Calculated properties

Q: What does r²SCAN give for substitutional Al on Sc sites at the Σ5 (310)[001] STGB in L1₂ Al3Sc (0.95 solute atoms per nm²) (remark: not checked against measurements)?
A: The lowest segregation energy relative to the same kind of site in bulk Al3Sc (negative if bound) is -0.94 eV.